Computed values

Task: estimate the HSE06 result for O-vacancy defect near the interface of an amorphous La2O3 film on amorphous HfO2 (at a depth of 3.5 Å in amorphous La2O3 from interface 1, 4-fold coordinated by La) (remark: one site in one model; shallow levels aren't counted; the defect moves or rebonds away from this site; includes a wider rearrangement of the stack; a charge that is stable in HSE06 wasn't tried in r2SCAN; a lower structure may be missing).
Answer: stable charge with the Fermi level at the VBM of amorphous La2O3 2 e and stable charge with the Fermi level at the CBM of amorphous La2O3 -2 e

Task: estimate the r2SCAN result for O vacancy with added H near the amorphous La2O3/amorphous SiO2 interface (in the amorphous La2O3, 1.8 Å away from interface 1) (remark: one site in one model; shallow levels aren't counted; the passivant doesn't stay bonded at the defect; includes a wider rearrangement of the stack).
Answer: stable charge with the Fermi level at the VBM of amorphous La2O3 3 e and stable charge with the Fermi level at the CBM of amorphous La2O3 -1 e